Computed values

| formula | space group | case | functional | remark | result |
|---|---|---|---|---|---|
| titanium monoxide (TiO) | P-62m, hexagonal | Fe_Ti (6-fold site), site fraction 1/18 | SOGGA11 | - | spin polarization around the Fermi energy -1.33 %; total spin moment m_s of the cell 4.505 μ_B; highest spin magnetic moment among all atomic sites 3.255 μ_B |
| PtNi2 | Cmcm | (010) surface, 11.0 Å film | MS-B86bl | doubtful | spin polarization around the Fermi energy -66.10 % |
| intermetallic Rh12CoNi3 | P4/mmm, tetragonal | Ir_Rh (site 1 of 5), x_Ir = 4.17% | DFT-PBEsol | - | spin polarization around the Fermi energy -0.78 %; total spin moment m_s of the cell 15.88 μ_B; highest spin magnetic moment among all atomic sites 1.742 μ_B |
| SrCu2O3 | Cmmm | Ti substituting for Sr, 1 in 6 | r2SCAN+rVV10 | - | spin polarization around the Fermi energy -38.25 %; highest spin magnetic moment among all atomic sites 0.577 μ_B |
| PdAl2 | Fm-3m | Mn substituting for Pd, 1 in 16 | DFT-PBEsol | - | spin polarization around the Fermi energy -6.12 %; highest spin magnetic moment among all atomic sites 2.265 μ_B |
| CoPt3 | Pm-3m | Ta substituting for Co, 1 in 8 | DFT-r2SCAN | - | spin polarization around the Fermi energy -12.41 %; highest spin magnetic moment among all atomic sites 2.338 μ_B |
| intermetallic Ni3In | P6_3/mmc, hexagonal | Nb_In, site fraction 1/6 | DFT-r2SCAN | doubtful: the average over energy may be far from the value at the Fermi level itself, and can even change the other way | spin polarization around the Fermi energy -16.02 % |
| GdRu4Sn6 | I-42m | Sb substituting for Sn (site 1 of 2), 16.7% Sb | BLYP+U | - | spin polarization around the Fermi energy -3.39 %; total spin moment m_s of the cell 7.002 μ_B; highest spin magnetic moment among all atomic sites 6.906 μ_B |
| intermetallic Mg2Eu | - | slab model of the (10-10) surface, with a thickness of about 11 Å | DFT-PBEsol | - | spin polarization around the Fermi energy 30.83 %; highest spin magnetic moment among all atomic sites 7.113 μ_B |
| nickel aluminum oxide (NiAl2O4) | I4_1/amd, tetragonal | B_Ni, site fraction 1/4 | DFT-r2SCAN | - | spin polarization around the Fermi energy -100 %; total spin moment m_s of the cell 4.999 μ_B; highest spin magnetic moment among all atomic sites 1.522 μ_B |
| hafnium zirconium vanadium selenide (Hf2ZrV2Se10) | C2/m, monoclinic | free-standing 2D crystal, 2-layer | r2SCAN+rVV10 | doubtful | spin polarization around the Fermi energy 60.03 % |
| intermetallic YbFe2 | P6_3/mmc, hexagonal | - | DFT-PBEsol | - | spin polarization around the Fermi energy -30.42 %; highest spin magnetic moment among all atomic sites 1.486 μ_B |